## bare (110) face of tungsten, reaction PhCOOH → C7H5O2* + H* (by C-H scission; PhCOOH = benzoic acid), lateral cell area 1.13 nm², under 10 Pa of gas
transition-state theory on optB88-vdW//r2SCAN+rVV10 results
remark: r2SCAN+rVV10 missed its lab check on sticking probabilities; assumes that the H is carried off; with estimated vibrations
log10 of the site-normalized net reaction rate in s⁻¹ at 150 °C, with competing channels neglected: 3.2
log10 of the site-normalized net reaction rate in s⁻¹ at 250 °C, with competing channels neglected: 4.3
log10 of the site-normalized net reaction rate in s⁻¹ at 350 °C, with competing channels neglected: 4.3
log10 of the site-normalized net reaction rate in s⁻¹ at 450 °C, with competing channels neglected: 4.2

## amorphous HfO2 with 6.7 OH/nm², reaction APTES → C9H22NO3Si* + H* (by N-H scission; APTES = (3-aminopropyl)triethoxysilane), 1.19 nm² of surface per supercell
HSE06-D3(BJ)//r2SCAN+rVV10 results
remark: r2SCAN+rVV10 missed its lab check on barriers; a higher saddle may lie on the way; an unconfirmed saddle; one patch of a glass that a learned potential made
ΔE‡ (from the adsorbed state): 1.20 eV
apparent activation energy relative to the separated reactants: -1.04 eV

## wurtzite AlN with Zn on 16.7% of the cation sites and Ti on 16.7% of the cation sites, (0001) film at -3% biaxial strain, one quasi-random Al32Zn8Ti8N48 cell
r2SCAN+rVV10 results
remark: not checked against measurements
vL along c at constant D: 9.85 km/s

## an isolated pair of neutral H and Co atoms, lowest electronic state found, classical scattering by the repulsive part of the potential, Co striking H at rest, by laboratory energy
scalar-relativistic r2SCAN results
remark: not checked against measurements
−(1/N)(dE/dx)_n at E = 5947 eV: 143 eV Å²
−(1/N)(dE/dx)_n at E = 17840 eV: 203 eV Å²
−(1/N)(dE/dx)_n at E = 59465 eV: 240 eV Å²
−(1/N)(dE/dx)_n at E = 178396 eV: 211 eV Å²

## electron-attachment-induced NC4H8 loss from gas-phase ZrCl3(NC4H8) giving ZrCl3⁻, ligand: pyrrolidino
ωB97M-V//ωB97X-D3(BJ) results
remark: not checked against measurements; a ground state's spin is unsure
thermochemical reaction threshold ΔE(0 K): 2.37 eV

## reaction MoCp(CO)(NO)* → MoCp(CO)* + NO* on Mo(110)
rev-vdW-DF2 results
remark: this method puts whole depositions too far uphill; close to its periodic image, so may depend on the cell's size
reaction energy at infinite separation of the adsorbed species: 0.44 eV

## molybdenum disilicide (I4/mmm, #139), substrate-free layer, 1.13 nm thick, parallel to the (110) plane, 5 monolayers, 300 K, transport along [1-1-1]
PBEsol + non-self-consistent spin-orbit coupling on rescaled r2SCAN geometries results
remark: not checked against measurements
width-normalized ballistic conductance at ΔEF = -0.2 eV: 5.77 G₀/nm
width-normalized ballistic conductance at ΔEF = -0.1 eV: 5.38 G₀/nm
width-normalized ballistic conductance at ΔEF = +0.1 eV: 5.76 G₀/nm
width-normalized ballistic conductance at ΔEF = +0.2 eV: 6.31 G₀/nm

## POF3 adsorbed on the Rh (211) facet
optB88-vdW//rev-vdW-DF2 results
remark: the same calculation in rev-vdW-DF2 missed its lab check; some starts fell apart, so it may be short-lived
adsorption energy E_ads (negative = bound): -0.89 eV
E_form using H2O, PH3, HF and H2 gases as references: -2.81 eV

## Si(111) terminated with one H per outermost Si atom, etch step (*Si)3SiH + HCl(g) → (*Si)3SiCl + H2(g) (HCl replacing H), periodic surface cell, 1.15 nm² in area
rev-vdW-DF2//r2SCAN+rVV10 results
remark: r2SCAN+rVV10 missed its lab check on barriers
ΔE‡ relative to the adsorbed state: 1.25 eV
ETS relative to the separated reactants: 1.12 eV
activation energy of the reverse reaction, measured from the adsorbed products: 2.05 eV
maximum energy climb along the path through desorption, from any state to a later one: 1.25 eV

## reaction CoCl2* + SiI3* → CoCl* + SiClI3* on the Co/Si-terminated CoSi(100) surface
harmonic transition-state theory on optB88-vdW//rev-vdW-DF2 results
remark: the same calculation in rev-vdW-DF2 missed its lab check on barriers; an adsorbate has partly split; only an estimate, as no saddle converged; further bonds break past the saddle
log10(k_rev/s⁻¹) at 300 °C, per site at unit coverages: 12.6

## Ni (Fm-3m), interstitial F, ferromagnetic, most stable site, F next to 4 Ni, F taken from F2 gas
RPBE results
remark: not checked against measurements
solution energy without ZPE correction: 1.66 eV
E_sol (with ZPE): 1.71 eV

## InGaZnO4 (P2/m), vacancy of Ga next to interstitial H, Ga and Zn ordered in rows, charge -1, spin 1/2, about C1 symmetry, nucleus: Zn with 4 O at 1.96 to 2.00 Å, 2.0 Å from the atom with the most spin
PBEsol on HSE06 geometries results
remark: this charge is never the stable one
CQ(⁶⁷Zn): 8.73 MHz
local spin population from Voronoi analysis: 0.019 electrons

## CuAu-I ordered InGaAs2 (P-4m2, #115), substitutional O impurity at the As site, alloy with ordered site occupancies, energetically preferred defect structure taken separately for each charge
DD-r2SCAN results
remark: not checked against measurements
relaxation volume in charge state +1 with the Fermi level at the valence band maximum: -11.7 Å3
defect relaxation volume in charge state +1 at EF = E_CBM: 4.2 Å3
∂E^f/∂ε_biax, (001) plane, tensile ε > 0, q = +1, EF = VBM: -9 meV/%
minimum strain derivative of the defect formation energy over orientations, uniaxial tension along [100] of the tetragonal cell, charge state +1, Fermi level at the VBM: -50 meV/%
max. dE_f/dε over orientations (uniaxial stress ∥ [100], tetragonal cell, tensile ε > 0, q = +1, EF = E_VBM): 41 meV/%

## Mo5Ge3 (molybdenum germanide) (I4/mcm, #140), geometry optimized at the r²SCAN level
r2SCAN results
ballistic-limit conductance per cross-sectional area, current crossing the (001) plane: 0.501 ×10¹⁵ S/m²
ballistic-limit conductance per cross-sectional area, current crossing the (100) plane: 0.430 ×10¹⁵ S/m²
ballistic-limit conductance per cross-sectional area, current crossing the (110) plane: 0.399 ×10¹⁵ S/m²
ballistic-limit conductance per cross-sectional area, current crossing the (101) plane: 0.481 ×10¹⁵ S/m²
ballistic-limit conductance per cross-sectional area, current crossing the (111) plane: 0.470 ×10¹⁵ S/m²

## monoclinic ZrO2 (P21/c), Ge on Zr's site next to a vacancy of O, charge -2, on the O site with 3 Zr at 2.05 to 2.16 Å, atom: Zr with 6 O at 2.05 to 2.30 Å, 2.2 Å from the defect
r2SCAN results
remark: the vacancy's electrons may be shared out unevenly
ground-state Bader charge of Zr: 2.39 e
Bader charge difference Δq of Zr (defective minus pristine crystal): -0.28 e

## isolated neutral Zn–Ta atom pair, lowest unrestricted SCF solution located
scalar-relativistic LDA results
remark: unlike r2SCAN's
N↑ − N↓ at 0.9 Å separation: 3
N↑ − N↓ at 2.2 Å separation: 3
N↑ − N↓ at 2.4 Å separation: 3
N↑ − N↓ at 2.6 Å separation: 3